DFT results

## ScAlO₃ (scandium aluminate) [C2/m, monoclinic], (001) surface, thickness t = 19.2 Å
DFT (PBE) results
mean distance to the nearest neighbour: 1.928 Å
distance between the film's outermost nuclei: 16.98 Å
shortest distance between two atoms: 1.806 Å